| crystal | space group | case | method | work function [eV] |
|---|---|---|---|---|
| Zr2Hf3CN4(110) slab | I4mm | 6.8 Å slab | DFT-PBEsol | 2.53 |